Simulation summary

We ran a model fitted to full electron-phonon transport (PBEsol, on bands fitted to HSE06's, with spin-orbit coupling) on WMoSe2S2 (space group P-6m2) (carriers: holes) and found that its p-type PF_max (averaged over directions, model fitted to full electron-phonon matrix elements) is 59 μW/(cm K²).